Simulation summary

MnPSe3 in C2/m
functional: r2SCAN+rVV10
V/N: 23.6 Å³/atom

UInTl2S4 in P2/m
functional: r2SCAN+rVV10
density of states at the Fermi level: 0.24 per eV per atom

AcRb3Sb2Se6 in C2/m, Sb-121 Mossbauer data
functional: r2SCAN+rVV10
isomer shift at Sb nuclei (InSb standard): -8.37 mm/s
electric quadrupole interaction parameter eQV_zz for antimony: 0.56 mm/s
zz component of the Sb electric-field-gradient tensor in its principal axis system: -1.28 ×10²¹ V/m²
asymmetry parameter of the electric field gradient at Sb: 0.02

CoNb2 in I4/mcm
functional: r²SCAN
rigidity modulus: 67.0 GPa
E: 182 GPa
Poisson's ratio σ: 0.36
volumetric mass density: 8.80 g/cm^3
bulk modulus −V(∂P/∂V): 210 GPa
universal anisotropic index: 0.59

MoYCa2O6 in C2/m
functional: HSE06
max. abs. magnetic moment per Mo atom (within atomic spheres): 0.52 Bohr magnetons

Ba2CrO4 in P21/m
functional: r2SCAN+U shifted to the HSE06 gap
refractive index n for 589 nm light polarised normal to (001): 1.94
refractive index n along [010] at λ = 589 nm: 1.96
n (E ∥ a, λ = 589 nm): 2.04

IrRb2F6 in P-3m1
functional: r²SCAN
rigidity modulus: 13.5 GPa
E: 35.2 GPa
Poisson's ratio σ: 0.30
volumetric mass density: 5.42 g/cm^3
bulk modulus −V(∂P/∂V): 29.5 GPa
universal anisotropic index: 0.15

Pd2Nb5 in I4/mmm
functional: r²SCAN
stiffness matrix element C11: 237 GPa
stiffness matrix element C12: 180 GPa
stiffness matrix element C13: 145 GPa
stiffness matrix element C33: 261 GPa
stiffness matrix element C44: 37.1 GPa
stiffness matrix element C66: 59.0 GPa

CoN4H10S2O8 in P-1
functional: r2SCAN+U+rVV10
largest magnetic moment from the spin density integrated over an atomic sphere: 2.64 Bohr magnetons

YMgScS4 in Imma
functional: r²SCAN
K/G: 2.50
longitudinal speed of sound: 6.06 km s⁻¹
speed of sound (transverse waves): 3.09 km s⁻¹
vm: 3.47 km s⁻¹
Debye temperature θD: 362 K
glass limit of κ_lat: 0.84 W/mK

Sc2AcTl3Se6 in C2/m
functional: r2SCAN+rVV10
NN Sc–Se separation: 2.73 Å
NN Ac–Se separation: 3.04 Å
NN Tl–Se separation: 3.15 Å

AmBiO3 in C2/m
functional: r²SCAN
NN Bi–O separation: 2.14 Å
NN Am–O separation: 2.33 Å

Ni5MnTe in P4/mmm
functional: r²SCAN
bare Drude plasma energy: 3.57 eV
first (lowest) plasmon energy: 16.19 eV
plasmonic figure of merit −ε′/ε″ at 633 nm: 0.50
solar absorptivity of the opaque material: 34 %
T_vis of a 10 nm film: 22 %
width of the hyperbolic frequency range: 0.00 eV

ZnRh4La2Si3 in P-4m2
functional: r²SCAN
average net Bader charge per La atom: 1.59 e
average net Bader charge per Rh atom: -1.06 e
average net Bader charge per Zn atom: 0.23 e
average net Bader charge per Si atom: 0.27 e

MnLiF4 in P21/c
functional: r2SCAN+U
dE_g/dP: -24.9 meV/GPa
calculated band gap volume deformation potential: 1.58 eV
calculated dE_g^dir/d ln V: 1.24 eV
relative change in magnetic moment per unit volumetric strain, (dM/M)/(dV/V): 0.04
bulk modulus −V(∂P/∂V): 63.4 GPa

VN in I41md
functional: r²SCAN
zz component of the V electric-field-gradient tensor in its principal axis system: -1.33 ×10²¹ V/m²
asymmetry parameter of the electric field gradient at V: 0.01
magnitude of the V quadrupole coupling constant: 1.68 MHz
highest-frequency V NQR line: 0.360 MHz
zz component of the N electric-field-gradient tensor in its principal axis system: -0.69 ×10²¹ V/m²
asymmetry parameter of the electric field gradient at N: 0.39

Ag3Ga5 in Imm2
functional: r²SCAN
absorptive part of the interband relative permittivity at 0.5 eV: 199
absorptive part of the interband relative permittivity at 0.75 eV: 107
absorptive part of the interband relative permittivity at 1 eV: 60
absorptive part of the interband relative permittivity at 1.25 eV: 43
absorptive part of the interband relative permittivity at 1.5 eV: 35
absorptive part of the interband relative permittivity at 2 eV: 21

ReK2O3 in P63/mcm
functional: HSE06
calculated smallest direct gap: 3.39 eV
calculated band gap including spin-orbit coupling: 3.09 eV
calculated lowest direct energy gap with spin–orbit effects: 3.10 eV

NiCa2Ge2 in C2/m
functional: r²SCAN
enthalpy of formation: -0.64 eV per atom

pyrochlore Nb2Sn2O7
functional: r²SCAN
incompressibility: 153 GPa

TiSbP3O12 in R3c
functional: r²SCAN
electron DOS mass mde: 2.5 m₀
NC (300 K): 9.7e+19 cm⁻³
gap to the next-higher conduction band: 0.00 eV
mh*: 2.6 m₀
DOS effective mass m*_DOS (holes): 2.6 m₀
NV (300 K): 1e+20 cm⁻³

ZrNi4As2 in P42/mnm
functional: r²SCAN
number of electrons in occupied 4p states per As atom: 3.8
normalized first moment of the occupied As 4p projected density of states about EF: -5.21 eV

BaNiMo2O8 in R-3
functional: r2SCAN+U
in-plane (ab) electron effective mass: 7.8 m₀
me* along c: 11 m₀

Zn3Ni2Ge in Fd-3m
functional: r²SCAN
absorptive part of the interband relative permittivity at 0.5 eV: 38
absorptive part of the interband relative permittivity at 0.75 eV: 11
absorptive part of the interband relative permittivity at 1 eV: 19
absorptive part of the interband relative permittivity at 1.25 eV: 31
absorptive part of the interband relative permittivity at 1.5 eV: 32
absorptive part of the interband relative permittivity at 2 eV: 29

Pd3NiTiZrHfAs4 in Pm
functional: r²SCAN
number of electrons in occupied 5d states per Hf atom: 3.0
normalized first moment of the occupied Hf 5d projected density of states about EF: -3.21 eV
number of electrons in occupied 4d states per Zr atom: 3.1
normalized first moment of the occupied Zr 4d projected density of states about EF: -3.03 eV
number of electrons in occupied 3d states per Ti atom: 2.9
normalized first moment of the occupied Ti 3d projected density of states about EF: -2.24 eV

USeCl in P-1
functional: r2SCAN+rVV10
electron DOS mass mde: 1.4 m₀
NC (300 K): 4e+19 cm⁻³
energy offset of the next same-spin conduction band: 0.02 eV
spin splitting between the conduction band edges: 0.49 eV
mh*: 5.6 m₀
DOS effective mass m*_DOS (holes): 4.7 m₀

InNb8 in I4/mmm
functional: r²SCAN
absorptive part of the interband relative permittivity at 3 eV: 17
absorptive part of the interband relative permittivity at 5 eV: 16

SnTl2Br6 in I4/m
functional: r2SCAN+rVV10 shifted to the HSE06 gap
index of refraction at 589 nm for light polarized perpendicular to the c-axis: 2.26
RI at 589 nm (along c): 2.25

CsSbO5H4 in P-1, Sb-121 Mossbauer data
functional: r²SCAN
isomer shift at Sb nuclei (InSb standard): 8.15 mm/s
electric quadrupole interaction parameter eQV_zz for antimony: -2.27 mm/s
zz component of the Sb electric-field-gradient tensor in its principal axis system: 5.17 ×10²¹ V/m²
asymmetry parameter of the electric field gradient at Sb: 0.87

ThCeBa2N4 in P2/m
functional: HSE06
calculated electronic band gap: 0.94 eV

GaMn12Sc2Ge11 in P-6m2
functional: r²SCAN
on-site magnetic moment m_Ga: -0.11 Bohr magnetons

SnAgLa in P63mc
functional: r²SCAN
bare plasma frequency ωpl: 1.00 eV
rms band velocity at the Fermi level: 3.47 ×10⁵ m/s
ρ·λ: 213 ×10⁻¹⁶ Ω m²
minimum plasma energy ħω_p: 0.64 eV
ħω_p (max): 1.14 eV
resistivity scaling figure of merit ρλ for the best axis: 176 ×10⁻¹⁶ Ω m²